First-principles data

* Co(C2H5)Cl···Zn(C2H5)Cl product complex formed by gas-phase ligand exchange between CoCl2 and Zn(C2H5)2, quartet: ωB97X-D3(BJ) Zn-Cl distance (bond that the reaction forms) 2.31 Å, Zn-Cl Mayer bond order (bond that the reaction forms) 0.55